First-principles data

We ran PBEsol on the (110) surface of 3C-aluminium nitride (7.7 Å film) and found that its surface formation energy is 2.43 J/m².

When the (001) surface of trirutile magnesium ditantalate (4.6 Å film) is calculated with PBEsol, the surface formation energy is 2.84 J/m².

When the (110) surface of YScInN3 [I4mm] (4.7 Å film) is calculated with PET-MAD-S 1.6+D3(BJ) (machine-learned potential), the surface formation energy is 1.27 J/m².

We ran PBE on the (001) surface of rutile VO2 [P42/mnm] (4.3 Å film) and found that its surface formation energy is 1.46 J/m².

We ran PET-MAD-S 1.6 (machine-learned potential) on the (100) surface of Ba4Sr [No. 87] (16.2 Å film) and found that its surface formation energy is 0.36 J/m².

We ran PET-OMat-S (machine-learned potential) on the (111) surface of antifluorite Be2B [Fm-3m] (10.6 Å film) and found that its surface formation energy is 1.48 J/m².

We ran PET-OMat-S (machine-learned potential) on the (0001) surface of Pt2Sn3 [No. 194] (19.5 Å film) and found that its surface formation energy is 0.68 J/m².

When the (100) surface of B2Te5 [I4/m] (7.6 Å film) is calculated with PBEsol, the surface formation energy is 0.26 J/m².

We ran PBE on the (11-20) surface of HfMoN2 [No. 187] (7.3 Å film) and found that its surface formation energy is 1.32 J/m².

When the (110) surface of CaGeN2 [I-42d] (7.7 Å film) is calculated with r2SCAN+D3(BJ) (remark: doubtful: it includes the strain energy of another functional's geometry), the surface formation energy is 1.69 J/m².

When the (100) surface of CsCrCl3 [C2/m] (12.4 Å film) is calculated with PBEsol+U (remark: not the ground state; doubtful: it includes the strain energy of another functional's geometry), the surface formation energy is 0.11 J/m².

When the (11-20) surface of Cd2ZnTe3 [No. 156] (6.7 Å film) is calculated with MACE-MPA-0 (machine-learned potential), the surface formation energy is 0.17 J/m².